* N2 Ta1 Ti1 (space group P4/mmm): PBE formation energy -1.33 eV/atom
* Cu1 Fe4 Ni2 (space group R-3m): PET-OMat-S (machine-learned potential) formation energy 0.12 eV/atom
* ordered AuGaS0.5Se1.5 (space group P3m1): PBE+D3(BJ) formation energy -0.11 eV/atom
* K2NiF4-type Ba2RuO4: PBE (remark: doubtful: it includes the strain energy of another functional's geometry) formation energy -2.00 eV/atom
* ordered Cd0.5Zn0.5Se (space group P-4m2): LDA formation energy -0.53 eV/atom
* Bi1 In1 Ni4 (space group F-43m): PET-OMat-S (machine-learned potential) formation energy 0.10 eV/atom
* As2 Cr3 Si4 (space group C222): PBEsol formation energy -0.11 eV/atom
* Ir1 Nb1 (space group P4/mmm): SevenNet-l3i5 (machine-learned potential) formation energy -0.49 eV/atom
* ordered Hf0.5Ti0.5VS4 (space group Cmm2): PBE formation energy -0.98 eV/atom
* ordered In0.5Ga0.5P (space group Amm2): PBEsol formation energy -0.28 eV/atom
* WMn (space group P4/mmm): PET-OMat-S (machine-learned potential) formation energy 0.09 eV/atom
* C4 Mo3 Ti1 (space group C2/m): PET-OMAD-S (machine-learned potential) formation energy -0.23 eV/atom